First-principles data

When HCOO on Ru(10-15) (1.35 nm² surface supercell) is calculated with r²SCAN+rVV10//rev-vdW-DF2 (remark: a forced packing, past saturation), the average formation energy per adsorbate at a coverage of 11.8 nm⁻², relative to gas-phase H2O, CH4 and H2 is 1.69 eV.
When the reaction Me-amd* + HI* → HMe-amd* + I* on Ir(111) (HMe-amd: N,N'-dimethylacetamidine, Me-amd: N,N'-dimethylacetamidinate) is calculated with harmonic transition-state theory on optB88-vdW//rev-vdW-DF2 (remark: the same calculation in rev-vdW-DF2 missed its lab check on barriers), the lg(kf/s⁻¹) at 200 °C, site-normalised, unit coverages is 9.4, the lg(kf/s⁻¹) at 300 °C, site-normalised, unit coverages is 9.8, the lg(kf/s⁻¹) at 400 °C, site-normalised, unit coverages is 10.0 and the lg(k_rev/s⁻¹) at 300 °C, site-normalised, unit coverages is 0.3.
We ran RPBE//rev-vdW-DF2 on SiCl2N(CH3)2* dissociation to N(CH3)2* and SiCl2* on the Si termination of ZrSi2(021) (c < a < b setting) (remark: not checked against measurements) and found that its reaction energy at infinite separation of the adsorbed species is -0.44 eV.
We ran r²SCAN ΔSCF on an In atom (with a share of the trapped electrons; neighbours O at 2.18, 2.26, 2.35 and 2.46 Å; nearest metal Zn at 2.60 Å; 4.01 Å from the defect) at interstitial H (charge -1; as a hydroxyl; nearest metals In at 2.5 Å, Zn at 2.5 Å, In at 2.6 Å, In at 2.6 Å and Zn at 2.7 Å) in amorphous 2:1:1 indium-gallium-zinc oxide (remark: not checked against measurements; a learned potential made the glass; metals trap two of the electrons, and in HSE06 such forms are almost never as stable as charge +1; without the cell's charged background, about 0.2 eV higher per unit of positive charge) and found that its In 3d binding energy relative to the average for indium in the defect-free film is -0.26 eV.
We ran r²SCAN on an additional O atom in a-Ta50C25N25 (without zero-point correction, top of the lowest-barrier long-range migration path in one cell, tantalum neighbors at 1.94, 2.16 and 2.17 Å) (remark: not checked against measurements; a most stable site has a host atom moved to another place, and a lower one may have been missed; for H in metallic glasses such barriers are mostly above the measured ones; a learned potential made the glass) and found that its Ea for diffusion is 2.47 eV.
We ran LDA on tetragonal strontium hafnium oxide Sr2HfO4 (P42/ncm, tetragonal) and found that its static k value (at 0 K) is 19.6.
When zirconium replacing gallium at the intrinsic stacking fault on the (111) plane in cubic gallium(III) phosphide (F-43m, cubic) (net charge +1, measured from its energy in the bulk on whichever side of the polar fault is lower in energy) is calculated with HSE06 on r²SCAN geometries (VASP) (remark: not checked against measurements; uncertain by about 0.005 eV from the potential step across the fault), the site energy ΔE in a hexagonal (h) stacking environment, 0.4 Å from the centre of the planar defect towards the cation-terminated face is -0.138 eV and the site energy at 2.8 Å from the fault center toward the anion face (hexagonal stacking) is -0.073 eV.
When a Zn atom (bonded to 4 O; 3.58 Å from the defect) at an O vacancy holding one H (charge -1; as H on metal; the missing O was bonded to 3 In and 1 Zn; nearest metals Zn at 1.7 Å, In at 2.1 Å, In at 2.4 Å, In at 2.5 Å and In at 3.5 Å) in amorphous 3:1:2 indium-gallium-zinc oxide is calculated with r²SCAN (remark: such values missed their lab check; a learned potential made the glass; it may ionize in a larger cell; metals trap two of the electrons, and in HSE06 such forms are almost never as stable as charge +1), the ⁶⁷Zn quadrupole coupling constant (C_Q) is -26.0 MHz and the asymmetry parameter η of the electric field gradient tensor is 0.62.
When an O atom (bonded to 2 Ga and 1 Zn; to 2 Ga and 2 Zn without the defect; 2.22 Å from the defect) at an O vacancy (charge +2; the missing O was bonded to 1 In, 1 Ga and 1 Zn; nearest metals Ga at 2.1 Å, Zn at 2.1 Å, In at 2.5 Å, Ga at 3.0 Å and Zn at 3.4 Å) in amorphous InGaZnO4 is calculated with HSE06 on r²SCAN geometries (remark: such values missed their lab check; a learned potential made the glass), the ¹⁷O quadrupole coupling C_Q (eQV_zz/h) is 4.18 MHz.
We ran rev-vdW-DF2 on hydrogen transfer to the surface (HN(CH3)2* → N(CH3)2* + H*) on tetragonal MoSi2(112) with Si termination and an initial Si adatom density of 14.5 nm⁻² (1.24 nm² surface supercell) (remark: this method missed its lab check on clean surfaces' barriers; the surface itself rearranges; the layer rearranges into a higher form than its reference, and a lower one may exist; the layer is metastable) and found that its activation barrier relative to the adsorbed reactant is 0.78 eV.
When lithium replacing gallium (LiGa) in monoclinic gallia (lowest-energy structure taken separately for each charge) is calculated with r²SCAN (remark: the supercell may bias an open shell's anisotropy; not checked against measurements), the algebraically smallest eigenvalue of Pij, the elastic dipole tensor, in the -1 charge state with EF at the valence-band edge (positive if the crystal expands) is -0.2 eV, the intermediate principal double-force moment of the defect (elastic dipole, positive = expansive), charge -1, Fermi level at the top of the valence band is 0.2 eV and the elastic dipole tensor, max. principal value (q = -1, EF at VBM, > 0 for expansion) is 3.2 eV.
We ran B2GP-PLYP-D3(BJ)//ωB97X-D3(BJ) on the gas-phase dissociative electron attachment e⁻ + CrO2H(OiPr) → Cr(O)H(OiPr)⁻ + O (remark: not checked against measurements; the double hybrid and the other functionals disagree) and found that its thermochemical onset at 0 K is 4.87 eV.
We ran HSE06 on magnesium replacing aluminum (MgAl) in aluminium nitride (charge 0, spin 1/2, about C3v symmetry, nucleus: N with 3 Al at 1.91 Å and 1 Mg at 2.25 Å, with the most spin) and found that its ¹⁴N isotropic hyperfine coupling constant is 16.9 MHz, its axial part b of the ¹⁴N hyperfine interaction (A∥ = a_iso + 2b) is 31.3 MHz, its ¹⁴N quadrupole coupling constant e²qQ/h is 5.20 MHz, its ηQ is 0.00, its Voronoi spin population of the atom is 0.661 electrons and its atomic s spin population ρs (PAW sphere) is 0.015 electrons.
We ran r²SCAN+rVV10 on the reaction Zr* + CF3COOH(g) → Zr(CF3COO)* + H* (on O) at a top Zr atom (originally bonded to 6 O) on clean (-111) facet of m-ZrO2 (surface unit cell of 1.33 nm²) (remark: not checked against measurements) and found that its ΔE of ligand uptake is -2.89 eV.
When the recoil ejection of Se from the surface of monolayer of WSe2 (kick 25° from the outward normal at a random open azimuth to the Se atom, which has 3 Se-W bonds to the surface and is outermost, 1.51 nm² cell at 0 K) is calculated with r²SCAN+rVV10 on r²SCAN geometries (remark: not checked against measurements), the unrelaxed removal energy of neutral Se (all atoms fixed) is 6.07 eV.
We ran HSE06 on niobium replacing carbon (NbC) in 4H-carborundum (P63mc, hexagonal) (4H structure, niobium off-center at the quasicubic carbon site, in the +1 charge state) (remark: from a small supercell, whose images affect the defect strongly) and found that its closest Nb···C contact distance among C atoms adjacent to Nb or to its site before relaxation is 2.28 Å, its stretching constant k(Nb–C) for the nearest C among atoms neighboring Nb or its starting site is 9.2 eV/Å², its interatomic distance from Nb to each of its 2 nearest Si among the neighbours of Nb and of its original site is 2.29 Å, its Nb–Si stretching force constant for the 2 nearest Si atoms among the neighbors of Nb and of its initial site is 16.3 eV/Å², its d(Nb–Si) for the 3rd closest Si neighboring Nb or its starting site is 2.29 Å and its Nb–Si bond-stretching force constant (3rd closest Si atom among the neighbours of Nb and of its original site) is 15.1 eV/Å².
We ran r²SCAN on r²SCAN+rVV10 geometries on an O atom (in C2H3O; bonded to C, and to 3 Ta of the surface) of reacted acetic acid (split into C2H3O (on Ta) and OH (on Ta)) on bare Ta(110) slab (surface coverage 0.81 nm⁻²) (remark: other products may be lower) and found that its Bader charge on O in the ground state is -1.18 e, its Bader charge of O with the core hole (hole charge included) is -0.76 e and its ΔN_Bader of the adsorbate (core-hole state minus ground state, overestimates charge transfer) is 0.65.
We ran ωB97X-D3(BJ) on the gas-phase addition MoOCl3 + HCl → Mo(OH)Cl4 and found that its Hirshfeld partial charge on the Mo atom of the first reactant is 0.76 e, its R_H–Cl (reacting bond in reactant 2) is 1.28 Å and its H-Cl Mayer BO (reacting bond, reactant 2) is 0.99.
When the reaction O-Hf(NEt2)3* → O-Hf(NEt2)(NEtCHMe)* + HNEt2 (hydrogen transfer between ligands; following O-H* + Hf(NEt2)4 → O-Hf(NEt2)3* + HNEt2; the grafted Hf is bonded to one O and one OH of the surface) on SiO2(101) surface (α-cristobalite) bearing 4.9 OH/nm² as single silanols (surface cell area 1.63 nm²) is calculated with rev-vdW-DF2//r²SCAN+rVV10 (remark: not checked against measurements), the E_act is 1.47 eV.
When aqueous Si-N acid hydrolysis of Si(NHSiH3)2(NH2)-NHSiH3 (SiN cluster model) with H3O⁺ (3 added explicit waters, c(etchant) = 1 mol/L, along the associative path) is calculated with LC-ωPBE-D3(BJ)/SMD//B3LYP-D4 (remark: this method missed its lab check; ωB97M-V's Si-N barriers are far below those from measured etch rates), the Gibbs free energy barrier at 25 °C (largest rise from the reactants or any preceding minimum) is 30.6 kJ/mol and the common logarithm of the transition-state theory (TST) rate per bond per second in 1 molar etchant at 25 °C is 7.4.
When fluorine substituting for oxygen in amorphous indium gallium zinc oxide (In:Ga:Zn = 1:4:1) (3-fold O site, pre-defect distances 1.87/2.10 Å to Ga and 2.18 Å to In) is calculated with HISS (remark: a learned potential made the glass; not checked against measurements; one site in one model), the (+1/-1) CTL below the CBM is -0.69 eV.
We ran rev-vdW-DF2 on Al(CH2CHCH2)(CH3) adsorbed on the Al/Rh termination of RhAl(110) and found that its Bader charge on the adsorbate (net) is 0.37 e, its ΔWF on adsorption, 1.01 nm² per adsorbate is -0.55 eV and its ω_max of the adsorbate (harmonic) is 3079 cm-1.
When the gas-phase dissociative electron attachment e⁻ + ZrCp2Cl2 → ZrCp2Cl + Cl⁻ is calculated with PBE0-D3(BJ)//ωB97X-D3(BJ) (remark: not checked against measurements), the thermochemical onset at 0 K is 0.80 eV.
We ran RPBE ΔSCF on r²SCAN+rVV10 geometries on an N atom (bonded to O, and to 3 Cu of the surface) of intact adsorbed NO on bare Cu(111) slab (surface coverage 1.14 nm⁻²) and found that its EB(N 1s) (EF = 0, calibrated to one experimental line) is 399.27 eV.
We ran r²SCAN+rVV10 on wurtzite AlN co-doped with Mg (4.17% of cation sites) and Ta (2.08% of cation sites) (stress-free, Al45Mg2TaN48 SQS supercell, one configuration) and found that its static dielectric constant perpendicular to c at fixed strain is 7.96 and its ε∥(0) for E ∥ c at fixed strain is 9.59.
When the reaction O-H* + AsH3 → O-AsH2* + H2 on amorphous Al2O3 with 7.2 OH per nm² (1.11 nm² cell, gas at 10 Pa) is calculated with transition-state theory on ωB97M-V//r²SCAN+rVV10 (remark: r2SCAN+rVV10 missed its lab check on sticking probabilities; a lower path may exist; a product has no bond to the surface, and might desorb; includes a surface proton's move; one patch of a glass that a learned potential made; the slab has a lower form), the log10 of the net rate per site in s⁻¹ at 150 °C, ignoring competing reactions is -20.6, the log10 of the net rate per site in s⁻¹ at 250 °C, ignoring competing reactions is -16.6, the log10 of the net rate per site in s⁻¹ at 350 °C, ignoring competing reactions is -13.9 and the log10 of the net rate per site in s⁻¹ at 450 °C, ignoring competing reactions is -11.9.
We ran r²SCAN on rhombohedral LN (R3c, rhombohedral) (structure type LiNbO3, compressive load ∥ [10-10], other σij = 0) and found that its lowest phonon frequency at 12% compressive strain (small-supercell wavevectors, translational modes excluded, negative if imaginary) is 2.81 THz and its lowest phonon frequency at 16% compressive strain (small-supercell wavevectors, translational modes excluded, negative if imaginary) is 1.81 THz.
We ran TASK on a Si DB backed by three Si atoms near the Si(001)/SiO2 interface (in the silicon, 0.8 Å away from interface 2) (remark: one site in one model; shallow levels aren't counted) and found that its stable charge state at the Si VBM is 0.00 e and its stable charge state at the Si CBM is -1 e.
When heavily doped SiGe (F-43m) with 1.56% substitution of Ge by Sb ([Sb] = 3.7×10²⁰ cm⁻³) (non-SOC calculation, ordered alloy host at its undoped r2SCAN lattice constants, periodic neutral impurity array) is calculated with r²SCAN (remark: not checked against measurements), the energy of the L valley above the CBM (undoped) is 0.421 eV and the doping shift ΔEL − ΔEc of the CB valley at L relative to the band edge is 0.003 eV.
We ran RPBE on rescaled r²SCAN geometries on a freestanding 1.75-nm-thick (0001)-oriented thin film of hexagonal molybdenum monophosphide (P-6m2, hexagonal) (11 atomic planes, both outermost planes Mo, [1-100] transport at 300 K) (remark: not checked against measurements) and found that its ballistic conductance per unit width for a Fermi level shift of -0.2 eV is 15.2 G₀/nm, its ballistic conductance per unit width for a Fermi level shift of -0.1 eV is 14.0 G₀/nm, its ballistic conductance per unit width for a Fermi level shift of +0.1 eV is 12.5 G₀/nm and its ballistic conductance per unit width for a Fermi level shift of +0.2 eV is 13.0 G₀/nm.
When the reaction N(surface) + 3/2 Cl2(g) → 3 Cl(surface) + 1/2 N2(g) on initially clean β-Si3N4(10-10) with 2.3 N/nm² replaced by Cl (3 Cl per N) (surface unit cell of 1.32 nm²) is calculated with HSE06//r²SCAN+rVV10 (remark: not checked against measurements; a rebuilt layer, which a real surface needn't reach), the average ΔE of reaction over the coverage range from zero to the present coverage is -6.42 eV.
We ran PBE0-D3(BJ) on the gas-phase reaction SiH3Cl + H2O → SiH2Cl(OH) + H2 and found that its absolute value of the TS imaginary frequency is 1235 cm-1, its O-H distance of the breaking bond at the TS is 1.112 Å, its Si-H distance of the breaking bond at the TS is 1.721 Å, its length of the incipient H-H bond at the saddle point is 1.174 Å and its transition-state Si-O bond length (bond being formed) is 1.820 Å.